{"compound": "diamond-cubic Ge", "system": "defect pair of substitutional antimony and substitutional sulfur (Sb_Ge–S_Ge), at the measured lattice, charge +1, atom: Sb with 3 Ge at 2.61 to 2.62 Å and 1 S at 3.31 Å, part of the defect", "method": "PBEsol ΔSCF on r²SCAN geometries", "remark": "such values missed their lab check, which had only other elements; one k-point can split like atoms by about 0.3 eV", "Sb 3d XPS chemical shift vs. Sb on the Ge site (q = +1) [eV]": -0.71}